Simulation summary

NdCo2Ge2 in I4/mmm | r2SCAN+rVV10 | ΔEf: -0.6 eV atom⁻¹
SmPtGa intermetallic in Pnma, #62 | isotropic Eliashberg theory in PBEsol | superconducting Tc within the isotropic approximation to Eliashberg theory: 0.8 K
lutetium manganese gallium silicide Lu₃Mn₃Ga₂Si in P6̄2m, #189 | r2SCAN+DMFT at 600 K with a fixed double counting | resistivity change with the assumed scattering rate scaled by 0.1: 1 % | DMFT power factor in the paramagnetic state at 600 K: 0.0 μW/(cm K²) | paramagnetic-state electron thermal conductivity at 600 K from dynamical mean-field theory: 5.8 W m-1 K-1
Ti4O in Pmmm | r2SCAN with the coupling to phonons | γ (r2SCAN): 10.82 mJ/(mol K²)
CdGaSbTe in R3m | r2SCAN+rVV10 | net spin moment: 0.0 μ_B/atom
Co₉Ge₄B₂ in I4̄2m, #121 | DFT-r2SCAN | photon-energy span of the hyperbolic band: 0.00 eV | C* value in CIELAB colour space: 6 | L*: 77 | a*: 0.00 | b*: 6 | minimum principal-axis plasma energy ħω_p,min: 2.00 eV
zinc tungsten oxide Zn₂WO₄ in Imm2, #44, gap: G0W0, wavelength: 248, thickness: 500 | r2SCAN with independent particles and G0W0's gap, at long wavelengths | index of refraction n(λ → ∞) at the independent-particle level: 2.35 | static birefringence Δn (IPA): 0.511
double perovskite Sr₂CuTeO₆, (101) surface | DFT-r2SCAN | ionization energy: 5.0 eV
Tb₂Pt₃Al₅ intermetallic in Cmc2₁, #36 | DFT-r2SCAN | ρ: 9.54 g cm⁻³ | E_hull (compound itself excluded from the hull): 31 meV atom⁻¹ | DOS at EF: 0.44 per eV per atom
scandium gallium arsenide Sc₂GaAs in Cmcm, #63, (101) surface | DFT-r2SCAN | surface formation energy: 1.0 J m-2
Cu₃TaSe₃S in R3m, #160 | DFT-HSE06 | calculated band gap Eg: 2.6 eV
bismuth zirconium oxide BiZrO₄ in P1̄, #2 | r2SCAN's bands fitted to HSE06's (with spin-orbit coupling) | energy gap Eg of the band structure used, at the HSE06+SOC level: 2.26 eV
YAgO2 in P63/mmc | DFT-r2SCAN | net spin moment: 0.0 μ_B/atom
Na₂MgSiO₄ in Pc, #7 | G0W0 from r2SCAN, with spin-orbit coupling where it matters, averaged at 300 K, over all directions | direction-averaged hole mass from G0W0: 5.66 m0
RbNaCrO4 in P31c | HSE06 with independent particles | Abbe value based on the HSE06 electronic structure: 20.4 | electronic dielectric constant ε∞ (HSE06, IPA): 3.01 | HSE06 absorption coefficient at 193 nm: 52.10 per μm
yttrium zirconium nitride Y₂ZrN₃ in P3̄m1, #164 | DFT-PBEsol | bulk modulus B0: 204 GPa
Ba3FeMoO7 in I4mm | PBEsol+U, on the structure from r2SCAN+U | electronic dielectric constant: 5.73
zirconium vanadium oxide ZrVO₄ in P2/c, #13 | Boltzmann equation in r2SCAN | wave-like tunneling fraction of the lattice thermal conductivity at 300 K calculated with r2SCAN: 5.76 % | mean phonon Γ/ω (r2SCAN, 300 K): 1.8 %
La2NiZn in P21/m | r2SCAN, harmonic | lowest Γ-point optical phonon frequency (r2SCAN, negative if imaginary): 49 cm-1 | frequency of the top phonon branch at Γ at the r2SCAN level, ignoring LO-TO splitting: 167 cm-1 | softest cell-doubling zone-boundary phonon in r2SCAN (imaginary frequencies given as negative): 20 cm-1 | largest imaginary phonon frequency (r2SCAN, given as negative, 0 if none): 0 cm-1 | maximum phonon wavenumber at the r2SCAN level: 173 cm-1 | mean vibrational frequency from the r²SCAN functional: 101 cm-1
Ti₆ON₅ in C2/m, #12, wavelength: 633, thickness: 10 | r2SCAN, from the optical spectrum | Drude plasma frequency: 4.88 eV
θ-TaN | DFT-r2SCAN | modulus of rigidity: 258 GPa | Young's modulus (Y): 624 GPa; vs experimental value: TaN (hexagonal): Young's modulus 590 GPa
Ag2AlBS4 in I-4 | AMSET without the carriers' screening of phonons (r2SCAN's bands fitted to HSE06's, with spin-orbit coupling) | Fröhlich scattering fraction for holes in the impurity-free crystal at 600 K: 89 % | p-type power factor anisotropy at 600 K (AMSET, best-axis peak over worst-axis value at the same doping): 5.5 | peak thermoelectric power factor (PF) for holes along the most favorable axis calculated with AMSET at 600 K: 14.4 μW/(cm K²) | AMSET-predicted p-type electrical conductivity at a carrier density of 10¹⁹ cm⁻³ and T = 600 K: 7 S/cm | μp from AMSET at 600 K and 10¹⁹ holes/cm³: 4 cm² V⁻¹ s⁻¹
potassium zinc antimonide KZnSb in P6₃/mmc, #194 | DFT-r2SCAN | ΔEf: -0.5 eV atom⁻¹
Ba₂CuSn₃ intermetallic in Fmmm, #69, (012) surface | DFT-r2SCAN | WF: 3.4 eV